With HSE06+D3(BJ), we obtain for a two-dimensional crystal of ZrSeTe (P6_3mc) (1-layer) a calculated smallest direct gap of 0.994 eV.
Calculations on the (100) surface of YSc2ZrSb2 (I4mm) (8.3 Å film) with HSE12s yield a work function of 3.44 eV.